{"compound": "(001)-oriented polar orthorhombic Hf₀.₅Zr₀.₅O₂ (space group Pca2_1) between short-circuited oxygen-terminated RuO₂(100) electrodes", "system": "8 cation planes thick, ordered alloy, rutile RuO2 strained to fit the film, abrupt single-domain model, polarization counted from cubic fluorite, at the interface that the polarization points away from", "method": "r²SCAN+rVV10", "remark": "not checked against measurements; the film became distorted at an interface; the film reconstructed here", "Zr(film)–O(electrode) contacts per unit interface area [per nm²]": 5.0, "smallest interatomic separation between film-side Zr and electrode-side O [angstrom]": 2.12, "average Zr(film)–O(electrode) contact distance [angstrom]": 2.33, "Zr(film)–Ru(electrode) contacts per unit interface area [per nm²]": 7.6, "smallest interatomic separation between film-side Zr and electrode-side Ru [angstrom]": 2.93, "average Zr(film)–Ru(electrode) contact distance [angstrom]": 3.36}